First-principles data

DFT (r2SCAN) gives Sr2PtH6 (space group Cmce, No. 64) an average partial charge on strontium by Bader partitioning of 1.52 e, an average partial charge on platinum by Bader partitioning of -0.37 e and an average partial charge on hydrogen by Bader partitioning of -0.45 e. r2SCAN+U predicts that SrNpBr6 (space group R-3, No. 148) has an electron occupation of the 6d subshell per neptunium atom of 2.2, an electron occupation of the 5f subshell per neptunium atom of 3.8, a mean energy of the filled neptunium 5f states measured from the valence band edge of -1.06 eV, an electron occupation of the 4p subshell per bromine atom of 5.4 and a mean energy of the filled bromine 4p states measured from the valence band edge of -1.24 eV.